Simulation summary

1. BH2OH adsorbed on the Mo (321) facet: RPBE//rev-vdW-DF2 (remark: the same calculation in rev-vdW-DF2 missed its lab check on binding energies) adsorption free energy in the harmonic approximation at 200 °C and 10 Pa -0.02 eV, adsorption free energy in the harmonic approximation at 300 °C and 10 Pa 0.25 eV, adsorption free energy in the harmonic approximation at 400 °C and 10 Pa 0.51 eV
2. CH3NH2/MoSi2(10-11) (hexagonal phase, Si termination): optB88-vdW//rev-vdW-DF2 (remark: the same calculation in rev-vdW-DF2 missed its lab check on binding energies) adsorption free energy in the harmonic approximation at 200 °C and 10 Pa 0.04 eV, adsorption free energy in the harmonic approximation at 300 °C and 10 Pa 0.29 eV, adsorption free energy in the harmonic approximation at 400 °C and 10 Pa 0.54 eV
3. CH3F(ads) on NiSi(111) with Ni/Si termination: rev-vdW-DF2 (remark: this method missed its lab check on binding energies) adsorption free energy in the harmonic approximation at 200 °C and 10 Pa 0.73 eV, adsorption free energy in the harmonic approximation at 300 °C and 10 Pa 0.92 eV, adsorption free energy in the harmonic approximation at 400 °C and 10 Pa 1.11 eV
4. Si3H8 adsorbed on Si-terminated C54-TiSi2(111): r2SCAN+rVV10//rev-vdW-DF2 (remark: the same calculation in rev-vdW-DF2 missed its lab check on binding energies; some starts fell apart, so it may be short-lived) adsorption free energy in the harmonic approximation at 200 °C and 10 Pa 0.52 eV, adsorption free energy in the harmonic approximation at 300 °C and 10 Pa 0.80 eV, adsorption free energy in the harmonic approximation at 400 °C and 10 Pa 1.09 eV
5. CH3I adsorbed on the Rh (111) facet: r2SCAN+rVV10//rev-vdW-DF2 (remark: the same calculation in rev-vdW-DF2 missed its lab check on binding energies; the slab's lower magnetic state isn't used) adsorption free energy in the harmonic approximation at 200 °C and 10 Pa -0.29 eV, adsorption free energy in the harmonic approximation at 300 °C and 10 Pa -0.07 eV, adsorption free energy in the harmonic approximation at 400 °C and 10 Pa 0.15 eV
6. HI(ads) on Mo3Si(110) with Si termination: optB88-vdW//rev-vdW-DF2 (remark: the same calculation in rev-vdW-DF2 missed its lab check on binding energies; some starts fell apart, so it may be short-lived) adsorption free energy in the harmonic approximation at 200 °C and 10 Pa 0.53 eV, adsorption free energy in the harmonic approximation at 300 °C and 10 Pa 0.75 eV, adsorption free energy in the harmonic approximation at 400 °C and 10 Pa 0.96 eV
7. AlBrI2(ads) on Al3Ta(110) with Al termination: r2SCAN+rVV10//rev-vdW-DF2 (remark: the same calculation in rev-vdW-DF2 missed its lab check on binding energies) adsorption free energy in the harmonic approximation at 200 °C and 10 Pa -1.31 eV, adsorption free energy in the harmonic approximation at 300 °C and 10 Pa -1.04 eV, adsorption free energy in the harmonic approximation at 400 °C and 10 Pa -0.77 eV
8. TaBr3(ads) on TaSi2(10-12) with Si termination: RPBE//rev-vdW-DF2 (remark: the same calculation in rev-vdW-DF2 missed its lab check on binding energies; the surface itself rearranges) adsorption free energy in the harmonic approximation at 200 °C and 10 Pa -1.63 eV, adsorption free energy in the harmonic approximation at 300 °C and 10 Pa -1.33 eV, adsorption free energy in the harmonic approximation at 400 °C and 10 Pa -1.03 eV
9. Al(C2H5)2Cp adsorbed on Al/Ir-terminated IrAl(110): RPBE//rev-vdW-DF2 (remark: the same calculation in rev-vdW-DF2 missed its lab check on binding energies) adsorption free energy in the harmonic approximation at 200 °C and 10 Pa 0.53 eV, adsorption free energy in the harmonic approximation at 300 °C and 10 Pa 0.88 eV, adsorption free energy in the harmonic approximation at 400 °C and 10 Pa 1.23 eV
10. CH3NCCH2(ads) on CoSi2(111) with Si termination: optB88-vdW//rev-vdW-DF2 (remark: the same calculation in rev-vdW-DF2 missed its lab check on binding energies) adsorption free energy in the harmonic approximation at 200 °C and 10 Pa -0.83 eV, adsorption free energy in the harmonic approximation at 300 °C and 10 Pa -0.54 eV, adsorption free energy in the harmonic approximation at 400 °C and 10 Pa -0.25 eV
11. C6H6 adsorbed on the Ir (211) facet: RPBE//rev-vdW-DF2 (remark: the same calculation in rev-vdW-DF2 missed its lab check on binding energies) adsorption free energy in the harmonic approximation at 200 °C and 10 Pa 0.20 eV, adsorption free energy in the harmonic approximation at 300 °C and 10 Pa 0.48 eV, adsorption free energy in the harmonic approximation at 400 °C and 10 Pa 0.74 eV
12. C2H6 adsorbed on Cu(111): optB88-vdW//rev-vdW-DF2 (remark: the same calculation in rev-vdW-DF2 missed its lab check on binding energies) adsorption free energy in the harmonic approximation at 200 °C and 10 Pa 0.65 eV, adsorption free energy in the harmonic approximation at 300 °C and 10 Pa 0.83 eV, adsorption free energy in the harmonic approximation at 400 °C and 10 Pa 1.01 eV
13. SiH2I2* on Si-terminated TiSi(210) (cell axes b < c < a): RPBE//rev-vdW-DF2 (remark: the same calculation in rev-vdW-DF2 missed its lab check on binding energies; some starts fell apart, so it may be short-lived) adsorption free energy in the harmonic approximation at 200 °C and 10 Pa 0.54 eV, adsorption free energy in the harmonic approximation at 300 °C and 10 Pa 0.80 eV, adsorption free energy in the harmonic approximation at 400 °C and 10 Pa 1.06 eV
14. CH3NCH2 adsorbed on Al-terminated γ-TiAl(110): optB88-vdW//rev-vdW-DF2 (remark: the same calculation in rev-vdW-DF2 missed its lab check on binding energies) adsorption free energy in the harmonic approximation at 200 °C and 10 Pa -0.16 eV, adsorption free energy in the harmonic approximation at 300 °C and 10 Pa 0.12 eV, adsorption free energy in the harmonic approximation at 400 °C and 10 Pa 0.40 eV
15. single-atom Br adsorbate on the Si termination of tetragonal WSi2(112): rev-vdW-DF2 (remark: this method missed its lab check on binding energies) adsorption free energy in the harmonic approximation at 200 °C and 10 Pa -2.31 eV, adsorption free energy in the harmonic approximation at 300 °C and 10 Pa -2.11 eV, adsorption free energy in the harmonic approximation at 400 °C and 10 Pa -1.91 eV
16. NiI2(ads) on NiAl(110) with Al/Ni termination: rev-vdW-DF2 (remark: this method missed its lab check on binding energies) adsorption free energy in the harmonic approximation at 200 °C and 10 Pa -2.22 eV, adsorption free energy in the harmonic approximation at 300 °C and 10 Pa -1.94 eV, adsorption free energy in the harmonic approximation at 400 °C and 10 Pa -1.67 eV